First-principles data

a-SiO2 with an OH site density of 4.1 sites/nm², Mo(CO)6 adsorbed on a full inhibitor layer of methanesulfonic acid (bound by MeSO3H + OH* → CH3SO3* + H2O; 3.4 per nm²), less one molecule per cell,, simulation cell cross-section 1.45 nm² by transition-state theory on HSE06-D3(BJ)//r²SCAN+rVV10 (remark: not checked against measurements; one patch of a glass that a learned potential made; the slab has a lower form; with estimated vibrations) → Arrhenius activation energy of molecular desorption (250 °C) 0.85 eV, log10 of the rate constant of molecular desorption in s⁻¹ (150 °C) 6.3, log10 of the rate constant of molecular desorption in s⁻¹ (250 °C) 8.2, log10 of the rate constant of molecular desorption in s⁻¹ (350 °C) 9.5